crystal	case	method	remark	negative of the energy of occupied level 9 relative to vacuum, counted from the highest, degenerate levels grouped [eV]	negative of the energy of occupied level 10 relative to vacuum, counted from the highest, degenerate levels grouped [eV]	negative of the energy of occupied level 11 relative to vacuum, counted from the highest, degenerate levels grouped [eV]	negative of the energy of occupied level 12 relative to vacuum, counted from the highest, degenerate levels grouped [eV]
gaseous PFCl2	name: dichlorofluorophosphine	G0W0@ωB97X-D3(BJ)//ωB97X-D3(BJ)	not checked against measurements	21.0	25.7	27.1	38.5